Calculated properties

Q: What does PBEsol ΔSCF on r²SCAN+rVV10 geometries give for a surface Zr atom (bonded to 5 O, and to I of the adsorbate; 0.8 Å below the adsorbate-free surface's top heavy atom) beside reacted TiI4 (split into I3Ti (on O and Zr) and I (on Zr)) on clean monoclinic ZrO2(-111) surface (adsorption density 0.75 nm⁻²) (remark: its lab check passed, but had no case like this; other products may be lower; less sure for a transition metal in a compound)?
A: The Zr 3d5/2 relative binding energy (substrate line set to zero) is -0.16 eV.